Computed values

DFT-HSE06 gives diffusion of interstitial Ge in rhombohedral perovskite LaAlO<sub>3</sub> (path: the lowest for long-range travel along one line, charge +4) (remark: rough, as the host's stress is far from linear; a rival form or path lies close; not checked against measurements) a migration volume (positive if pressure raises the barrier) of 4.6 Å³, a slope of the migration barrier with tensile biaxial strain in the (001) plane of -81 meV/%, a slope of the migration barrier with tensile strain under uniaxial stress along [100] (minimum over orientations) of -140 meV/% and a slope of the migration barrier with tensile strain under uniaxial stress along [100] (maximum over orientations) of 138 meV/%. DFT-PBEsol predicts that diffusion of interstitial Ca in rutile GeO<sub>2</sub> (path: the lowest for long-range travel along one line, charge +2) (remark: a rival form or path lies close; not checked against measurements) has a migration volume (positive if pressure raises the barrier) of 1.7 Å³, a slope of the migration barrier with tensile biaxial strain in the (001) plane of -233 meV/%, a slope of the migration barrier with tensile strain under uniaxial stress along [100] (minimum over orientations) of -110 meV/% and a slope of the migration barrier with tensile strain under uniaxial stress along [100] (maximum over orientations) of -6 meV/%.